- BiMn₂OsO₈ in Cmmm, orthorhombic: r2SCAN+U Fermi-level DOS projected onto Bi 6s orbitals (per eV per Bi atom) 0.087, Fermi-level DOS projected onto Bi 6p orbitals (per eV per Bi atom) 0.017, Fermi-level DOS projected onto Mn 3d orbitals (per eV per Mn atom) 0.40, Fermi-level DOS projected onto Os 5d orbitals (per eV per Os atom) 0.28, Fermi-level DOS projected onto O 2p orbitals (per eV per O atom) 0.13
- Mn₄Rh₅Zn in P4/mmm, tetragonal: r²SCAN Fermi-level DOS projected onto Mn 3d orbitals (per eV per Mn atom) 0.53, Fermi-level DOS projected onto Rh 4d orbitals (per eV per Rh atom) 0.79, Fermi-level DOS projected onto Zn 3d orbitals (per eV per Zn atom) 0.020
- Sr2Mg3Si4 in C2/m: r²SCAN Fermi-level DOS projected onto Sr 4d orbitals (per eV per Sr atom) 0.47, Fermi-level DOS projected onto Si 3p orbitals (per eV per Si atom) 0.18
- InCrZrS₃ in Cmcm, orthorhombic: r²SCAN Fermi-level DOS projected onto In 5s orbitals (per eV per In atom) 0.050, Fermi-level DOS projected onto In 5p orbitals (per eV per In atom) 0.098, Fermi-level DOS projected onto Cr 3d orbitals (per eV per Cr atom) 0.30, Fermi-level DOS projected onto Zr 4d orbitals (per eV per Zr atom) 0.78, Fermi-level DOS projected onto S 3p orbitals (per eV per S atom) 0.052
- Pr5Rh4Sn10 in P4/mbm: r²SCAN Fermi-level DOS projected onto Pr 5d orbitals (per eV per Pr atom) 0.63, Fermi-level DOS projected onto Rh 4d orbitals (per eV per Rh atom) 0.49, Fermi-level DOS projected onto Sn 5s orbitals (per eV per Sn atom) 0.038, Fermi-level DOS projected onto Sn 5p orbitals (per eV per Sn atom) 0.28
- CrPt₁₂Ga₃ in P4/mmm, tetragonal: r²SCAN Fermi-level DOS projected onto Cr 3d orbitals (per eV per Cr atom) 2.70, Fermi-level DOS projected onto Pt 5d orbitals (per eV per Pt atom) 0.89, Fermi-level DOS projected onto Ga 4s orbitals (per eV per Ga atom) 0.049, Fermi-level DOS projected onto Ga 4p orbitals (per eV per Ga atom) 0.085
- ZnSn4Sb5 in R3m: r2SCAN+rVV10 Fermi-level DOS projected onto Zn 3d orbitals (per eV per Zn atom) 0.009, Fermi-level DOS projected onto Sn 5s orbitals (per eV per Sn atom) 0.10, Fermi-level DOS projected onto Sn 5p orbitals (per eV per Sn atom) 0.18, Fermi-level DOS projected onto Sb 5s orbitals (per eV per Sb atom) 0.040, Fermi-level DOS projected onto Sb 5p orbitals (per eV per Sb atom) 0.24
- HfZr₅ in P6̄2m, hexagonal: r²SCAN Fermi-level DOS projected onto Hf 5d orbitals (per eV per Hf atom) 0.59, Fermi-level DOS projected onto Zr 4d orbitals (per eV per Zr atom) 0.68
- Rh₅PdZn₆ in Cmmm, orthorhombic: r²SCAN Fermi-level DOS projected onto Rh 4d orbitals (per eV per Rh atom) 0.71, Fermi-level DOS projected onto Pd 4d orbitals (per eV per Pd atom) 0.25, Fermi-level DOS projected onto Zn 3d orbitals (per eV per Zn atom) 0.018
- NbV₈Mo₃ in P3m1, trigonal: r²SCAN Fermi-level DOS projected onto Nb 4d orbitals (per eV per Nb atom) 0.32, Fermi-level DOS projected onto V 3d orbitals (per eV per V atom) 0.59, Fermi-level DOS projected onto Mo 4d orbitals (per eV per Mo atom) 0.40
- YTa₆Sn₆ in P6/mmm, hexagonal: r²SCAN Fermi-level DOS projected onto Y 4d orbitals (per eV per Y atom) 0.10, Fermi-level DOS projected onto Ta 5d orbitals (per eV per Ta atom) 0.26, Fermi-level DOS projected onto Sn 5s orbitals (per eV per Sn atom) 0.007, Fermi-level DOS projected onto Sn 5p orbitals (per eV per Sn atom) 0.054
- Ca₄Mg₃ in R3̄, rhombohedral: r²SCAN Fermi-level DOS projected onto Ca 3d orbitals (per eV per Ca atom) 0.92
- MgPd₄Sn in C2/m, monoclinic: r²SCAN Fermi-level DOS projected onto Pd 4d orbitals (per eV per Pd atom) 0.25, Fermi-level DOS projected onto Sn 5s orbitals (per eV per Sn atom) 0.11, Fermi-level DOS projected onto Sn 5p orbitals (per eV per Sn atom) 0.48
- Sr3Rh4Sb4 in Immm: r²SCAN Fermi-level DOS projected onto Sr 4d orbitals (per eV per Sr atom) 0.31, Fermi-level DOS projected onto Rh 4d orbitals (per eV per Rh atom) 0.77, Fermi-level DOS projected onto Sb 5s orbitals (per eV per Sb atom) 0.016, Fermi-level DOS projected onto Sb 5p orbitals (per eV per Sb atom) 0.47
- Ag₄Cl₃F₂ in C2/c, monoclinic: r²SCAN Fermi-level DOS projected onto Ag 4d orbitals (per eV per Ag atom) 0.29, Fermi-level DOS projected onto Cl 3p orbitals (per eV per Cl atom) 0.24, Fermi-level DOS projected onto F 2p orbitals (per eV per F atom) 0.17
- Cu₃SnSeS₃ in Cm, monoclinic: r²SCAN Fermi-level DOS projected onto Cu 3d orbitals (per eV per Cu atom) 0.59, Fermi-level DOS projected onto Sn 5s orbitals (per eV per Sn atom) 0.012, Fermi-level DOS projected onto Sn 5p orbitals (per eV per Sn atom) 0.045, Fermi-level DOS projected onto Se 4p orbitals (per eV per Se atom) 0.65, Fermi-level DOS projected onto S 3p orbitals (per eV per S atom) 0.45
- MnCr₂IrO₈ in Cmmm, orthorhombic: r2SCAN+U Fermi-level DOS projected onto Mn 3d orbitals (per eV per Mn atom) 0.064, Fermi-level DOS projected onto Cr 3d orbitals (per eV per Cr atom) 0.50, Fermi-level DOS projected onto Ir 5d orbitals (per eV per Ir atom) 0.33, Fermi-level DOS projected onto O 2p orbitals (per eV per O atom) 0.19
- YbCmS₃ in Cmcm, orthorhombic: r²SCAN Fermi-level DOS projected onto Yb 5d orbitals (per eV per Yb atom) 0.019, Fermi-level DOS projected onto Yb 4f orbitals (per eV per Yb atom) 1.63, Cm 6d PDOS at EF (states/eV/Cm atom) 0.016, Cm 5f PDOS at EF (states/eV/Cm atom) 0.021, Fermi-level DOS projected onto S 3p orbitals (per eV per S atom) 0.14
- Pt₇Sn in Fm3̄m, cubic: r²SCAN Fermi-level DOS projected onto Pt 5d orbitals (per eV per Pt atom) 1.26, Fermi-level DOS projected onto Sn 5s orbitals (per eV per Sn atom) 0.13, Fermi-level DOS projected onto Sn 5p orbitals (per eV per Sn atom) 0.071
- Sc₅GaAl₂ in I4/mcm, tetragonal: r²SCAN Fermi-level DOS projected onto Sc 3d orbitals (per eV per Sc atom) 1.04, Fermi-level DOS projected onto Ga 4s orbitals (per eV per Ga atom) 0.006, Fermi-level DOS projected onto Ga 4p orbitals (per eV per Ga atom) 0.57, Fermi-level DOS projected onto Al 3p orbitals (per eV per Al atom) 0.38
- ScRuIrSi2 in I-4m2: r²SCAN Fermi-level DOS projected onto Sc 3d orbitals (per eV per Sc atom) 0.50, Fermi-level DOS projected onto Ru 4d orbitals (per eV per Ru atom) 0.34, Fermi-level DOS projected onto Ir 5d orbitals (per eV per Ir atom) 0.20, Fermi-level DOS projected onto Si 3p orbitals (per eV per Si atom) 0.12
- Ba₆Bi₂PSe in P2₁/c, monoclinic: r2SCAN+rVV10 Fermi-level DOS projected onto Ba 5d orbitals (per eV per Ba atom) 0.42, Fermi-level DOS projected onto Bi 6s orbitals (per eV per Bi atom) 0.014, Fermi-level DOS projected onto Bi 6p orbitals (per eV per Bi atom) 0.10, Fermi-level DOS projected onto P 3p orbitals (per eV per P atom) 0.052, Fermi-level DOS projected onto Se 4p orbitals (per eV per Se atom) 0.032
- Y₄CSe in P2/m, monoclinic: r²SCAN Fermi-level DOS projected onto Y 4d orbitals (per eV per Y atom) 0.61, Fermi-level DOS projected onto C 2p orbitals (per eV per C atom) 0.11, Fermi-level DOS projected onto Se 4p orbitals (per eV per Se atom) 0.041
- Sr₃RhCu₃ in C2/m, monoclinic: r²SCAN Fermi-level DOS projected onto Sr 4d orbitals (per eV per Sr atom) 0.37, Fermi-level DOS projected onto Rh 4d orbitals (per eV per Rh atom) 0.40, Fermi-level DOS projected onto Cu 3d orbitals (per eV per Cu atom) 0.075